Computed values

According to r²SCAN, Ti3C (space group P-3m1) has a theoretical density of 4.52 g/cm^3, an E_hull (compound itself excluded from the hull) of 52 meV atom⁻¹, a cohesive energy Ec of 5.93 eV atom⁻¹ and a density of states at the Fermi energy of 0.61 per eV per atom.
At the r²SCAN+rVV10 level, Ti2HfO6 (space group C2/m) shows a theoretical density of 5.38 g/cm^3, an E_hull (compound itself excluded from the hull) of 83 meV atom⁻¹ and a cohesive energy Ec of 7.19 eV atom⁻¹.
According to r²SCAN, BaZnO2 (space group P3121) has a theoretical density of 5.79 g/cm^3, an E_hull (compound itself excluded from the hull) of -11 meV atom⁻¹ and a cohesive energy Ec of 4.54 eV atom⁻¹.
According to r²SCAN, HfMgF6 (space group Fm-3m) has a theoretical density of 4.18 g/cm^3, an E_hull (compound itself excluded from the hull) of -10 meV atom⁻¹ and a cohesive energy Ec of 5.66 eV atom⁻¹.
At the r²SCAN level, Na7Ba4CaMg4SiO4(PO4)7 (space group P1) shows a theoretical density of 3.91 g/cm^3, an E_hull (compound itself excluded from the hull) of 6 meV atom⁻¹ and a cohesive energy Ec of 5.43 eV atom⁻¹.
According to r²SCAN, ScLiSe2 (space group R-3m) has a theoretical density of 4.22 g/cm^3, an E_hull (compound itself excluded from the hull) of -65 meV atom⁻¹ and a cohesive energy Ec of 4.50 eV atom⁻¹.
At the r²SCAN+rVV10 level, MnLiO4 (space group Cmcm) shows a theoretical density of 3.04 g/cm^3, an E_hull (compound itself excluded from the hull) of 157 meV atom⁻¹ and a cohesive energy Ec of 4.28 eV atom⁻¹.
At the r²SCAN level, GdBO3 (space group Pnma) shows a theoretical density of 6.48 g/cm^3, an E_hull (compound itself excluded from the hull) of 30 meV atom⁻¹ and a cohesive energy Ec of 7.00 eV atom⁻¹.
According to r²SCAN+rVV10, Hf4CsN5 (space group P21/m) has a theoretical density of 8.45 g/cm^3, a cohesive energy Ec of 6.90 eV atom⁻¹ and a density of states at the Fermi energy of 0.17 per eV per atom.
According to r²SCAN, Rb2MgB2O5 (space group C2) has a theoretical density of 2.87 g/cm^3, an E_hull (compound itself excluded from the hull) of 41 meV atom⁻¹ and a cohesive energy Ec of 5.49 eV atom⁻¹.
At the r²SCAN level, ordered HfGe1.5Si0.5 (space group Amm2) shows a theoretical density of 9.60 g/cm^3, an E_hull (compound itself excluded from the hull) of 36 meV atom⁻¹, a cohesive energy Ec of 5.33 eV atom⁻¹ and a density of states at the Fermi energy of 0.23 per eV per atom.
According to r²SCAN+rVV10, Ta3Ru8Al3Sn2 (space group R-3m) has a theoretical density of 11.68 g/cm^3, an E_hull (compound itself excluded from the hull) of 16 meV atom⁻¹, a cohesive energy Ec of 6.69 eV atom⁻¹ and a density of states at the Fermi energy of 0.02 per eV per atom.
According to r²SCAN, Ca6Nb21C26 (space group Fm-3m) has a theoretical density of 6.50 g/cm^3, an E_hull (compound itself excluded from the hull) of 158 meV atom⁻¹, a cohesive energy Ec of 6.95 eV atom⁻¹ and a density of states at the Fermi energy of 0.28 per eV per atom.
At the r²SCAN level, In2CuAgSe4 (space group I-4) shows a theoretical density of 5.67 g/cm^3, an E_hull (compound itself excluded from the hull) of 5 meV atom⁻¹ and a cohesive energy Ec of 3.25 eV atom⁻¹.
According to r²SCAN+rVV10, spinel In2MgS4 has a theoretical density of 4.07 g/cm^3, an E_hull (compound itself excluded from the hull) of -10 meV atom⁻¹ and a cohesive energy Ec of 3.83 eV atom⁻¹. Experimentally, it has a density of 4.132 g/cm³ (spinel, X-ray density).
At the r²SCAN level, Zr7U2C5N4 (space group Immm) shows a theoretical density of 8.64 g/cm^3, an E_hull (compound itself excluded from the hull) of 47 meV atom⁻¹, a cohesive energy Ec of 7.32 eV atom⁻¹ and a density of states at the Fermi energy of 0.40 per eV per atom.
According to r²SCAN, Mn13Si3 (space group P4mm) has a theoretical density of 6.61 g/cm^3, an E_hull (compound itself excluded from the hull) of 60 meV atom⁻¹, a cohesive energy Ec of 3.65 eV atom⁻¹ and a density of states at the Fermi energy of 0.61 per eV per atom.
According to r²SCAN, Sr4CuTa3O12 (space group P21/c) has a theoretical density of 7.31 g/cm^3, an E_hull (compound itself excluded from the hull) of 85 meV atom⁻¹ and a cohesive energy Ec of 6.48 eV atom⁻¹.
According to r²SCAN, VKN2 (space group C2/c) has a theoretical density of 2.88 g/cm^3, an E_hull (compound itself excluded from the hull) of 19 meV atom⁻¹ and a cohesive energy Ec of 4.70 eV atom⁻¹.
At the r²SCAN level, Tl3Pd5 (space group P-3m1) shows a theoretical density of 13.38 g/cm^3, an E_hull (compound itself excluded from the hull) of 79 meV atom⁻¹, a cohesive energy Ec of 3.53 eV atom⁻¹ and a density of states at the Fermi energy of 0.35 per eV per atom.
At the r²SCAN level, CuDyO2 (space group P63/mmc) shows a theoretical density of 7.01 g/cm^3 and an E_hull (compound itself excluded from the hull) of 24 meV atom⁻¹.
At the r²SCAN+rVV10 level, SnAlInZnN4 (space group P21) shows a theoretical density of 6.11 g/cm^3, an E_hull (compound itself excluded from the hull) of 11 meV atom⁻¹ and a cohesive energy Ec of 4.36 eV atom⁻¹.
According to r²SCAN, Al2HgLi2S5 (space group C2) has a theoretical density of 3.40 g/cm^3, an E_hull (compound itself excluded from the hull) of 28 meV atom⁻¹ and a cohesive energy Ec of 3.76 eV atom⁻¹.
According to r²SCAN, TaMnMg4N6 (space group C2/m) has a theoretical density of 5.80 g/cm^3, an E_hull (compound itself excluded from the hull) of 85 meV atom⁻¹, a cohesive energy Ec of 4.89 eV atom⁻¹ and a density of states at the Fermi energy of 0.18 per eV per atom.